First-principles data

According to DFT-r2SCAN, SrZnF4 (space group P2_1/c) has an elastic constant (C46) of -5.7 GPa.
According to DFT-r2SCAN, MnZr2S4 (space group Cm) has an elastic constant (C11) of 79.1 GPa, an elastic constant (C12) of 31.0 GPa, an elastic constant (C13) of 50.5 GPa, an elastic constant (C22) of 134 GPa, an elastic constant (C23) of 39.0 GPa and an elastic constant (C33) of 96.2 GPa.
At the r2SCAN+rVV10 level, Rb2US3 (space group C2/m) shows an elastic constant (C44) of 19.9 GPa, an elastic constant (C55) of 19.9 GPa, an elastic constant (C66) of 23.6 GPa, an elastic constant (C15) of -7.0 GPa, an elastic constant (C25) of 9.1 GPa and an elastic constant (C35) of 2.2 GPa.
At the DFT-r2SCAN level, TbPdAl (space group Pnma) shows an elastic constant (C11) of 141 GPa, an elastic constant (C12) of 71.2 GPa, an elastic constant (C13) of 85.9 GPa, an elastic constant (C22) of 161 GPa, an elastic constant (C23) of 87.3 GPa and an elastic constant (C33) of 145 GPa.
According to DFT-r2SCAN, EuHg (space group Pm-3m) has an elastic constant (C11) of 63.1 GPa, an elastic constant (C12) of 30.7 GPa and an elastic constant (C44) of 27.9 GPa.
At the r2SCAN+rVV10 level, C16H11BrO2 (space group P-1) shows an elastic constant (C45) of -0.8 GPa, an elastic constant (C46) of -0.6 GPa and an elastic constant (C56) of -1.2 GPa.
At the DFT-r2SCAN level, Ca4RhAu (space group C2/c) shows an elastic constant (C11) of 66.6 GPa, an elastic constant (C12) of 15.9 GPa, an elastic constant (C13) of 21.9 GPa, an elastic constant (C22) of 62.9 GPa, an elastic constant (C23) of 22.9 GPa and an elastic constant (C33) of 70.2 GPa.
At the DFT-r2SCAN level, La2Zn3Ga4Sn (space group P-4m2) shows an elastic constant (C11) of 111 GPa, an elastic constant (C12) of 44.2 GPa, an elastic constant (C13) of 56.3 GPa, an elastic constant (C33) of 130 GPa and an elastic constant (C66) of 47.1 GPa.
According to DFT-r2SCAN, CuSnTeO6 (space group C2/c) has an elastic constant (C11) of 265 GPa, an elastic constant (C12) of 130 GPa, an elastic constant (C13) of 50.8 GPa, an elastic constant (C22) of 202 GPa, an elastic constant (C23) of 16.3 GPa and an elastic constant (C33) of 118 GPa.
According to DFT-r2SCAN, Fe3Co5 (space group P4/mmm) has an elastic constant (C11) of 284 GPa, an elastic constant (C12) of 162 GPa, an elastic constant (C13) of 154 GPa, an elastic constant (C33) of 282 GPa, an elastic constant (C44) of 146 GPa and an elastic constant (C66) of 146 GPa.
At the r2SCAN+rVV10 level, Ba2PdBi3 (space group Pmm2) shows an elastic constant (C11) of 48.8 GPa, an elastic constant (C12) of 17.8 GPa, an elastic constant (C13) of 16.7 GPa, an elastic constant (C22) of 87.4 GPa, an elastic constant (C23) of 52.2 GPa and an elastic constant (C33) of 69.2 GPa.
According to DFT-r2SCAN, SrRhSi (space group P2_13) has an elastic constant (C11) of 90.4 GPa, an elastic constant (C12) of 76.7 GPa and an elastic constant (C44) of 16.5 GPa.